crystal; case; theory; remark; ideal tensile strength (the highest normal stress) [GPa]
Mn substituting for Cu at the Σ5 (210)[001] symmetric tilt grain boundary in fcc Cu; one Mn atom per 0.14 nm² of boundary, pulled along its normal at 0 K with the lateral lattice held, 30-site bicrystal 3.6 Å across at its narrowest with boundaries 12 Å apart; r²SCAN; "not checked against measurements; usually a few % past an instability"; 18.2